Simulation summary

harmonic transition-state theory on rev-vdW-DF2 gives the elementary step Si$_2$Cl$_6$(ads) → SiCl$_2$SiCl$_3$(ads) + Cl(ads) on PF$_3$-precovered (1.9 nm⁻²) δ-Ni$_2$Si(100) with Ni termination, indexed in the b < a < c setting (surface cell area 1.05 nm²) (remark: this method missed its lab check on clean surfaces' barriers; any barrier to entering the layer is left out; may be too fast, as any rise to the separated fragments isn't counted) a log10(s$_r$) at 300 °C, with s$_r$ the reactive sticking coefficient without blocking by the layer of -0.1.
HISS gives N on O's site near the interface of amorphous HfO2 on amorphous In2O3 (2.3 Å into the amorphous In2O3 from interface 1) (remark: one site in one model; shallow levels aren't counted; includes a wider rearrangement of the stack; a more oxidized form may be more stable) a lowest-formation-energy charge state with the Fermi level at the valence band edge of amorphous In$_2$O$_3$ of 5 e and a stable charge q with the Fermi energy at the amorphous In$_2$O$_3$ conduction-band edge of -1 e.
DFT-r2SCAN gives boron nitride (P6$_3$mc, #186) (WZ, (0001)[1-100] shear loading, other σ$_{ij}$ = 0) a volumetric strain at a shear strain of 21% of 0.9 % and a volumetric strain at a shear strain of 24.5% of 1.2 %.
ωB97M-V//ωB97X-D3(BJ) predicts that the gas-phase dissociative ionization e⁻ + Sb(tBu)Cl2 → Sb(tBu)Cl + Cl⁺ + 2 e⁻ (remark: not checked against measurements) has a thermochemical reaction threshold ΔE(0 K) of 16.48 eV.
HSE06 ΔSCF predicts that a Ga atom (bonded to 3 N at 1.91 to 1.93 Å and 1 Cl at 2.46 Å; bonded to the added Cl; 0.8 Å into the GaN from the interface at the Ga face (0001) of GaN) at a Ga dangling bond (backed by three N) with added Cl (charge 0; 0.1 Å into the amorphous SiO2 from the interface at the Ga face (0001) of GaN) in a stack of SiO2 on the polar faces of GaN (remark: atoms' shifts narrowly missed their lab check; one small model of the interface) has a Ga 2p chemical shift relative to the same atom in the absence of the defect of 1.29 eV.
DFT-r2SCAN gives $\mathrm{Be_{Si}}$-$\mathrm{Ga_{Si}}$ in 4H-silicon carbide (minimum-energy configuration at every charge state) (remark: the pair may not be bound; not checked against measurements) a V$_{rel}$ (q = -2, E$_F$ = VBM) of 3.8 Å^3, a relaxation volume at charge -2, Fermi level at the bottom of the conduction band of 3.1 Å^3, a ∂E^f/∂ε$_{biax}$, (001) plane, tensile ε > 0, q = -2, E$_F$ = VBM of 0 meV/%, a strain derivative of the defect formation energy for uniaxial stress along [100] (tensile strain positive), charge state -2, E$_F$ at the VBM, minimum over defect orientations of -34 meV/% and an upper limit over orientations of the formation energy vs. tensile strain slope, uniaxial stress along [100], charge -2, Fermi energy at the valence band edge of 50 meV/%.
RPBE//r2SCAN+rVV10 predicts that the reaction Si(OiPr)2* + iPrOH(g) → Si(OiPr)3* + H* (on O) at a top Si atom (originally bonded to 4 O) on amorphous SiO$_2$ with 1.4 free OH per nm² (1.45 nm² surface cell) (remark: not checked against measurements; a state may be metastable; another Si also takes a fifth neighbour, which the equation doesn't show; one patch of a glass that a learned potential made; the site is in a strained three-membered ring; the surface is metastable, as it has a lower form) has a ligand uptake energy (negative = exothermic) of -0.06 eV.
binary-encounter-Bethe (BEB) theory on G0W0 levels//ωB97X-D3(BJ) predicts that gaseous Sc(allyl)3 (name: tris(allyl)scandium) (remark: not checked against measurements) has a total ionisation cross section σ$_{ion}$ for 50 eV electrons of 28.3 Å², a total ionisation cross section σ$_{ion}$ for 70 eV electrons of 29.5 Å², a total ionisation cross section σ$_{ion}$ for 100 eV electrons of 28.3 Å², a total ionisation cross section σ$_{ion}$ for 200 eV electrons of 22.0 Å², a total ionisation cross section σ$_{ion}$ for 500 eV electrons of 12.8 Å² and a total ionisation cross section σ$_{ion}$ for 1000 eV electrons of 7.70 Å².
DFT-r2SCAN gives Ge_B-doped cubic BN (F-43m) at 3.12% B-site occupancy (2.7×10^21 cm^-3) (periodic charge-neutral doping, pristine r2SCAN lattice constants, SOC not included) (remark: not checked against measurements) a ΔE$_{VBM}$ (doped minus undoped, host cores aligned) of -0.078 eV, a spectral weight retained by the valence band edge of 98 %, a Ge character of the VBM of 0.9 %, a doping-induced conduction band edge shift (aligned at the host cores) of -0.233 eV, a CBM spectral weight of 98 % and a germanium character of the conduction band edge of 9.7 %.
r2SCAN on r2SCAN+rVV10 geometries predicts that a Cl atom (in Cl3Hf; bonded to Hf, and to In of the surface; one of 2 alike) of reacted HfCl4 (split into Cl3Hf (on In and O) and Cl (on In)) on In$_2$O$_3$(111) (bixbyite, clean surface) (adsorbed at an areal density of 0.56/nm²) (remark: other products may be lower) has a ground-state QTAIM charge of Cl of -0.65 e, an atoms-in-molecules (AIM) charge on Cl with the core vacancy present and its charge counted of 0.05 e, a ΔN$_{Bader}$ of the adsorbate (core-hole state minus ground state, overestimates charge transfer) of 0.25 and a full span of initial-state Cl 2p3/2 XPS shifts within the set of like atoms (highest − lowest) of 0.28 eV.
B2GP-PLYP-D3(BJ)//ωB97X-D3(BJ) gives the gas-phase dissociative ionization e⁻ + WO2(NMe2)2 → WO2(NMe2) + NMe2⁺ (rearranged) + 2 e⁻ (remark: not checked against measurements) a thermochemical reaction threshold ΔE(0 K) of 9.73 eV.
RPBE on r2SCAN geometries gives V on Zr's site in ZrSi2 (Cmcm) (remark: not checked against measurements) a V impurity formation energy, referenced to bulk V and bulk Zr of 1.81 eV.